First-principles data

WC gives orthorhombic Al₄B₃Sb₇ (No. 44) (remark: doubtful) an effective mass of electrons of 0.19 mₑ.

MGGAC gives KCuC2 (P4/mmm) an effective mass of electrons of 0.54 mₑ.

mBJ gives monoclinic InZnAgTe₃ (No. 8) an effective mass of electrons of 0.14 mₑ.

HSEsol gives triclinic PbMnF₆ (No. 2) (at the lattice parameters of MnSnF₆) (remark: doubtful) an effective mass of electrons of 1.25 mₑ.

PBEsol+D3(BJ) predicts that GeS2 (P42/nmc) (at 3 GPa) has an effective mass of electrons of 0.23 mₑ.

DFT-r2SCAN gives Sc2GeO4 (R-3m) (at 1.5 GPa) an effective mass of electrons of 0.62 mₑ.

GLLB-SC predicts that orthorhombic PbClI (No. 62) (remark: doubtful) has an effective mass of electrons of 0.43 mₑ.

mTASK predicts that InCdCrBr6 (P312) has an effective mass of electrons of 1.38 mₑ.

HLE17 gives tetragonal MgC₂ (No. 136) (biaxially strained by +1.5% in the (100) plane) an effective mass of electrons of 0.51 mₑ.

HSEsol predicts that triclinic GaKBr₆ (No. 1) (remark: doubtful) has an effective mass of electrons of 1.85 mₑ.

rev-vdW-DF2 predicts that trigonal MoWAs₂Br₂ (No. 156) (biaxially strained by +1% in the (0001) plane) has an effective mass of electrons of 0.49 mₑ.

rVV10 gives monoclinic C₁₀H₈BrN₃O₂ (No. 11) (remark: doubtful) an effective mass of electrons of 7.43 mₑ.